First-principles data

ZnO (P63mc) with Sn on 6.25% of the Zn sites (2.6×10²¹ cm⁻³), periodic array of neutral dopants, at the undoped r2SCAN lattice, no spin-orbit coupling
functional: TASK on r2SCAN geometries
remark: not checked against measurements
calculated band gap of the undoped host: 2.068 eV
calculated gap between the doped cell's filled and empty bands (at the sampled k-points): 1.495 eV

atomic N on CH-precovered Ru(0001) (9.8 CH/nm²), in-plane cell area 1.02 nm²
functional: RPBE//rev-vdW-DF2
remark: the same calculation in rev-vdW-DF2 missed its lab check on clean surfaces
formation energy (against NH3(g) and H2(g)): 0.81 eV
change in adsorption energy from the clean surface (positive if weaker): 0.76 eV

SrRuO3/t-BaTiO3 (P4mm)/SrRuO3 (001) junction with SrO-terminated electrodes at zero bias (short circuit), 9 cation planes thick, ending in TiO2, cubic perovskite SrRuO3 strained to fit the film, abrupt single-domain model, polarity named as it started, planes counted from the interface that the polarization points away from
functional: r2SCAN+rVV10
remark: not checked against measurements; the film lost most of its polarization as it relaxed
density of states at the Fermi level in cation plane 1: 0.052 per eV per cation
density of states at the Fermi level in cation plane 2: 0.0014 per eV per cation
density of states at the Fermi level in cation plane 3: 0.0032 per eV per cation
density of states at the Fermi level in cation plane 4: 4.1e-05 per eV per cation
density of states at the Fermi level in cation plane 5: 0.00080 per eV per cation
density of states at the Fermi level in cation plane 6: 3.9e-05 per eV per cation

a Si vacancy near the interface of SiO2 on Si0.75Ge0.25(001) strained to Si, 3.3 Å into the Si0.75Ge0.25 from interface 2, at a site bonded to 1 Ge + 3 Si
functional: hybrid DFT (HSE06)
remark: one site in one model; one charge is only metastable; the defect moves or rebonds away from this site; a nearby site is lower; a lower state of another sort isn't counted; not converged with the cell's size; this method missed its lab check; includes rebonding
mass-weighted displacement ΔQ between the charge states (+2/0): 21.1 amu^½ Å

clean (100) surface of TiN, MoO2Cl2 adsorbed on a full inhibitor layer of diethyl sulfide (bound by Et2S → C2H5S* + C2H5*; 2.2 per nm²), A = 1.78 nm² per cell
functional: r2SCAN+rVV10
shortest distance from the molecule's O to the surface's Ti: 1.84 Å
shortest distance from the molecule's Mo to an inhibitor's S: 2.49 Å
height of the precursor's Mo above the undisturbed layer's top heavy atom: -1.2 Å
net Bader charge of the adsorbed molecule: -0.97 e

zinc-blende InP (F-43m), interstitial Na
functional: hybrid DFT (HSE06)
remark: a lower state may be missing; this method missed its lab check
highest stable charge: 1 e
lowest stable charge: 0.00 e

bixbyite O3Y2, point defect Cu_i
functional: DD-RSH-CAM
remark: a lower state may be missing; the carriers may be the host's own; less sure for a partly filled d or f shell; a charge may not be stable; the host's gap may be too wide; this method missed its lab check
transition level above valence band (+3/+2): 0.88 eV
transition level below conduction band (+3/+2): 6.20 eV

4H-CSi, point defect Ga_C, 4H polytype, C(h) site, q = -1, no phonon-carrier scattering, defect concentration 1×10²⁰ cm⁻³
functional: PBEsol (partly with r2SCAN force constants) + T-matrix and Boltzmann transport
remark: the same calculation in r2SCAN missed its lab check on dopants that give free carriers
mean phonon-defect scattering rate from the mass change alone (2 THz): 0.40 ns⁻¹
mean phonon-defect scattering rate from the mass change alone (3 THz): 2.6 ns⁻¹
mean phonon-defect scattering rate from the mass change alone (4 THz): 12 ns⁻¹
mean phonon-defect scattering rate from the mass change alone (6 THz): 190 ns⁻¹
mean phonon-defect scattering rate from the mass change alone (8 THz): 90 ns⁻¹
mean phonon-defect scattering rate from the mass change alone (12 THz): 63 ns⁻¹

W single atom on free-standing 1L 1H-MoS2 with an opposite-face S divacancy at minimum separation, at 4% biaxial tensile strain, adatom binding site, substrate supercell of 79 atoms
functional: r2SCAN+rVV10
highest filled level relative to the vacuum (on the atom's side): -5.62 eV
lowest empty level relative to the vacuum (on the atom's side): -5.05 eV

bare (001) surface of C54-TiSi2, Si atom (bonded to 2 H and 2 I) of intact adsorbed SiH2I2, surface coverage 0.64 nm⁻²
functional: PBEsol ΔSCF on r2SCAN+rVV10 geometries
remark: not checked against measurements; the thin slab distorts; the surface is metastable, as it has a lower form; at best metastable, as a reacted form is lower
core-level Si 2p3/2 binding-energy shift (relative to Si bonded to 2 H and 2 I in gaseous SiH2I2, after adding the adsorbate-free surface's work function): -3.05 eV

CH3CCHC(CH)O_ads on molybdenum (321)
functional: RPBE//rev-vdW-DF2
remark: the same calculation in rev-vdW-DF2 missed its lab check
formation energy (against CH4(g), H2O(g) and H2(g)): 5.42 eV

monoclinic HfO2, nearest-neighbor S_O–F_i pair, charge +1, on the O site with 3 Hf at 2.04 to 2.14 Å, atom: Hf with 6 O at 2.07 to 2.23 Å, 1 F at 2.16 Å and 1 S at 2.93 Å, 2.2 Å from the defect
functional: DFT (r2SCAN)
Bader charge of Hf (ground state): 2.66 e
change in the Bader charge of Hf (from the perfect crystal): 0.01 e